At the r2SCAN level, Zr4FeAl [P4/mcc] shows a states at the Fermi level per eV per atom of its element (Zr 4d) of 1.02, a states at the Fermi level per eV per atom of its element (Fe 3d) of 0.62 and a states at the Fermi level per eV per atom of its element (Al 3p) of 0.42.
At the r2SCAN level, ScPdAg2 [#216] shows a states at the Fermi level per eV per atom of its element (Sc 3d) of 0.90, a states at the Fermi level per eV per atom of its element (Pd 4d) of 0.17 and a states at the Fermi level per eV per atom of its element (Ag 4d) of 0.043.
At the r2SCAN level, Pt3Sn [P63/mmc] shows a states at the Fermi level per eV per atom of its element (Pt 5d) of 0.49, a states at the Fermi level per eV per atom of its element (Sn 5s) of 0.062 and a states at the Fermi level per eV per atom of its element (Sn 5p) of 0.20.
At the r2SCAN level, Rh4AuGa3 [#123] shows a states at the Fermi level per eV per atom of its element (Rh 4d) of 0.67, a states at the Fermi level per eV per atom of its element (Au 5d) of 0.24, a states at the Fermi level per eV per atom of its element (Ga 4s) of 0.014 and a states at the Fermi level per eV per atom of its element (Ga 4p) of 0.085.
According to r2SCAN, TmCoIn5 [#123] has a states at the Fermi level per eV per atom of its element (Tm 5d) of 0.38, a states at the Fermi level per eV per atom of its element (Co 3d) of 0.74, a states at the Fermi level per eV per atom of its element (In 5s) of 0.037 and a states at the Fermi level per eV per atom of its element (In 5p) of 0.19.
According to r2SCAN, Ti2RhGe2 [P4/mbm] has a states at the Fermi level per eV per atom of its element (Ti 3d) of 0.93, a states at the Fermi level per eV per atom of its element (Rh 4d) of 0.46, a states at the Fermi level per eV per atom of its element (Ge 4s) of 0.011 and a states at the Fermi level per eV per atom of its element (Ge 4p) of 0.072.
According to r2SCAN, LaNiPdGa2 [#129] has a states at the Fermi level per eV per atom of its element (La 5d) of 0.98, a states at the Fermi level per eV per atom of its element (La 4f) of 0.11, a states at the Fermi level per eV per atom of its element (Ni 3d) of 0.57, a states at the Fermi level per eV per atom of its element (Pd 4d) of 0.52, a states at the Fermi level per eV per atom of its element (Ga 4s) of 0.059 and a states at the Fermi level per eV per atom of its element (Ga 4p) of 0.77.
At the r2SCAN+rVV10 level, KCuMnTe3 [#11] shows a states at the Fermi level per eV per atom of its element (Cu 3d) of 0.22, a states at the Fermi level per eV per atom of its element (Mn 3d) of 0.40, a states at the Fermi level per eV per atom of its element (Te 5s) of 0.014 and a states at the Fermi level per eV per atom of its element (Te 5p) of 0.66.